BaCaCu₄Si₄N₂ (space group Cmmm, no. 65) by LDA (remark: doubtful: it includes the strain energy of another functional's geometry) -> alloy formation enthalpy from the I4/mmm parent compounds CaCu₂Si₂N and BaCu₂Si₂N 21.72 meV atom⁻¹